Computed values

DD-RSH-CAM run on K2Li3Br5 [C2/m], neutral Br vacancy (site 3 of 3), 30-atom cell (remark: doubtful: the cell's symmetry or starting geometry may have kept it from a lower structure) finished: calculated widest gap near the Fermi level = 5.103 eV, calculated gap between filled and empty levels = 1.514 eV, net spin moment of the cell = 1 μB, largest spin moment on one atom = 0.009 μB
EV93 run on PtSiS (100) surface [Pca2_1], 5.8 Å thick finished: ionization energy = 5.40 eV
PBEsol run on ScHfPtPd [F-43m], neutral Hf vacancy, 32-atom cell, from the pure elements (remark: doubtful) finished: defect formation energy = 1.07 eV
HSE06 run on RbSbS2 (010) surface [P-1], 9.2 Å thick finished: calculated smallest direct gap = 2.663 eV